First-principles data

Formula & System & Method & Remark & E$_{seg}$ vs. substitutional solute in bulk Mo (E$_{seg}$ < 0: segregation favored) [eV] \\
\hline
bcc Mo Σ19 (116)[1$\bar{1}$0] symmetric tilt grain boundary containing Fe & Mo substitutional site, 0.9 Å off the boundary plane, 1 solute/0.61 nm² & r2SCAN & this method missed its lab check & -0.84 \\